DFT results

Calculations on sodium dineptunate (C2/m, #12) with r2SCAN+U yield a volume per atom of 14 Å³/atom.

Calculations on C12H10Br2Se2 (P21, #4) with r2SCAN+rVV10 shifted to the HSE06 gap yield a refractive index n for 589 nm light polarised at 4° to the c axis of 2.08, a refractive index for 589 nm light polarised parallel to the b-axis of 2.38 and a refractive index n for 589 nm light polarised nearly normal to the b–c plane of 2.44.

With DFT (r2SCAN), we obtain for Pb1 Pd2 Sm2 (P4/mbm, #127) a density of states at the Fermi energy of 0.53 per eV per atom.

With r2SCAN+rVV10, we obtain for Mg1 Mn1 Se2 (Pna21, #33) an energy above the ground-state hull of 28 meV/atom, a cohesive energy (E_coh) of 3.84 eV per atom and a volumetric mass density of 3.88 g/cm3.

With DFT (r2SCAN), we obtain for NiZn2Ga (P63/mmc) a calculated VBM–CBM gap of 0.0 eV.

In experiments on InSe (phase not stated), the band gap is 1.23 eV (single crystal, 298 K, indirect). With r2SCAN + SOC, we obtain for indium monoselenide (I4/mcm, #140) an E_g (r2SCAN+SOC) of 0.08 eV.

With r2SCAN+rVV10, we obtain for C18H18O4 (P-1) a nearest-neighbour bond length d(C–H) of 1.08 Å, a nearest-neighbour bond length d(C–O) of 1.23 Å and a nearest-neighbour C–C distance of 1.37 Å.

Calculations on VFeNiGa (F-43m) with DFT (r2SCAN) yield an imaginary part of the interband dielectric function at 3 eV of 17 and an imaginary part of the interband dielectric function at 5 eV of 7.6.

Calculations on As1 Ce1 N1 Tc1 (P4/nmm, #129) with DFT (r2SCAN) yield a reflectance at a wavelength of 450 nm of 35 %, a reflectance at a wavelength of 550 nm of 45 %, a reflectance at a wavelength of 633 nm of 45 % and a reflectance at a wavelength of 650 nm of 46 %.

With r2SCAN shifted to the HSE06 gap, we obtain for Fr3 H1 O8 Se2 (Cm, #8) a n_∞ of 1.65, a high-frequency dielectric constant of 2.73, a refractive index at a wavelength of 589 nm of 1.67, an optical birefringence (λ → ∞) of 0.041, a refractive-index anisotropy at 589 nm of 0.043 and an Abbe's number of 58.

With DFT (r2SCAN), we obtain for Ba1 Pb3 (R-3m, #166) a volume per atom of 34 Å³/atom.

Calculations on K2NaInF6 (Fm-3m) with DFT (r2SCAN) yield a splitting of the top two valence bands of 0.00 eV.